| Crystal | Space group | Method | Remark | Result |
|---|---|---|---|---|
| PtS$_2$Cl$_6$ | #2 | HSE06+D3(BJ) | without LO-TO splitting | highest zone-center phonon frequency 526 cm⁻¹ |
| Ra$_2$AsPH$_2$ | #6 | r2SCAN+D3(BJ) | doubtful: it includes the strain energy of another functional's geometry | energy of mixing from RaAsH and RaPH in the R3m structure 2.364 meV/atom |
| ZrTiFeAl$_3$ | #160 | GGA-PBEsol | - | formation energy -0.41 eV per atom |
| OsAlO4 | P21/c | LDA | - | net magnetic moment 0.08 μB per atom |